Simulation summary

DFT (PBEsol) predicts that NiPt₇ (Fmmm) (near pair) (remark: doubtful) has a defect–defect interaction energy (negative if attractive) of 0.002 eV.

DFT (PBE) gives the (11-20) face of ordered Ga₀.₅Al₀.₅P (R3m) (slab thickness = 3.9 Å) a surface formation energy of 0.64 J/m².